Q: What does GGA-PBEsol give for an ordered alloy with arsenic at a site fraction x = 1/16 on the germanium sublattice of Ge (Fd3̄m) (cell formula Ge₁₅As, SG F4̄3m, charge 0, shear plane (111), shear direction [112̄], other σ_ij = 0)?
A: The true shear stress at a shear strain of 1.4% is 0.34 GPa, the true shear stress at a shear strain of 3.5% is 0.79 GPa, the true shear stress at a shear strain of 7% is 1.45 GPa, the true shear stress at a shear strain of 10.5% is 2.12 GPa, the true shear stress at a shear strain of 14% is 2.71 GPa and the true shear stress at a shear strain of 17.5% is 3.25 GPa.

Task: estimate the r2SCAN meta-GGA result for AlCo (Pm3̄m) (sheared along [11̄1] on (110), cell otherwise free to relax) (remark: run without spin, though a magnetic state lies lower at the highest stress).
Answer: true shear stress at a shear strain of 1.4% 1.73 GPa, true shear stress at a shear strain of 3.5% 4.16 GPa, true shear stress at a shear strain of 7% 7.66 GPa, true shear stress at a shear strain of 10.5% 10.6 GPa, true shear stress at a shear strain of 14% 13.0 GPa and true shear stress at a shear strain of 17.5% 14.6 GPa

Q: What does GGA-PBEsol give for Al₃Pd₂ (P3̄m1) (Ni2Al3-type (D5₁₃), relaxed shear on (112̄0) along [0001]) (remark: the indices depend on the axes' setting, which may be turned 180° about c from the usual one)?
A: The true shear stress at a shear strain of 1.4% is 0.97 GPa, the true shear stress at a shear strain of 3.5% is 2.38 GPa, the true shear stress at a shear strain of 7% is 4.58 GPa, the true shear stress at a shear strain of 10.5% is 6.57 GPa, the true shear stress at a shear strain of 14% is 8.02 GPa and the true shear stress at a shear strain of 16.5% is 8.67 GPa.

Task: estimate the RPBE result for an ordered alloy with cadmium at a site fraction x = 1/8 on the indium sublattice of InP (F4̄3m) (cell formula In₇CdP₈, SG F4̄3m, charge 0, shear plane (111), shear direction [112̄], other σ_ij = 0).
Answer: true shear stress at a shear strain of 42% 4.10 GPa and true shear stress at a shear strain of 45.5% 4.02 GPa